DFT results

HSE gives zirconium replacing titanium in trigonal TiSi2 (titanium disilicide) (space group P3212) (1 out of 9) (remark: doubtful: it includes the strain energy of another functional's geometry) a substitutional energy of 0.34 eV.

BEEF-vdW gives N substituting for C (next to 6 Hf) in Hf2Ta4C5 (space group C2/m) (1 in 15) (remark: doubtful: it includes the strain energy of another functional's geometry) a substitutional energy of -1.36 eV.

SevenNet-l3i5+D3(BJ) (machine-learned potential) predicts that arsenic replacing sulfur (site 5 of 5) in trigonal Hf2S5Se3Zr2 (space group P3m1) (1 out of 15) has a substitutional energy of 2.39 eV.

vdW-DF2 gives manganese replacing niobium (7-fold site) in tetragonal Nb5Te4 (space group I4/m) (1 out of 15) (remark: doubtful: it includes the strain energy of another functional's geometry) a substitutional energy of -2.94 eV.

SOGGA predicts that chlorine replacing selenium (6-fold site) in monoclinic K2PbSe4Zr (space group P2/m) (1 out of 16) (remark: doubtful: it includes the strain energy of another functional's geometry) has a substitutional energy of -0.46 eV.

r2SCAN+D3(BJ) predicts that boron replacing carbon (site 4 of 7) in monoclinic C7Hf4Zr3 (space group Cm) (1 out of 21) (remark: doubtful: it includes the strain energy of another functional's geometry) has a substitutional energy of 1.35 eV.

LDA gives As substituting for P (site 3 of 3) in InAl4P3Sb2 (space group Cm) (1 in 9) (remark: doubtful: it includes the strain energy of another functional's geometry) a substitutional energy of 0.20 eV.

SevenNet-0 (machine-learned potential) predicts that zinc replacing iron in tetragonal Co2FeW (space group P4/mmm) (1 out of 8) has a substitutional energy of 1.45 eV.

PET-OMat-S (machine-learned potential) gives thallium replacing aluminum (4-fold site) in tetragonal Ag4Al3Sr2Zn (space group P-4m2) (1 out of 12) a substitutional energy of 0.20 eV.

HSE predicts that phosphorus replacing carbon in monoclinic BaCF (space group C2/m) (1 out of 8) has a substitutional energy of 1.09 eV.

vdW-DF3-opt2 predicts that Au substituting for Nb (site 2 of 2) in NbIr (space group Pmma) (1 in 12) (remark: doubtful: it includes the strain energy of another functional's geometry) has a substitutional energy of 1.14 eV.

HSE06+D3(BJ) predicts that indium replacing tin (next to 6 S) in trigonal S2SnTe2Zr (space group P3m1) (1 out of 8) has a substitutional energy of -0.58 eV.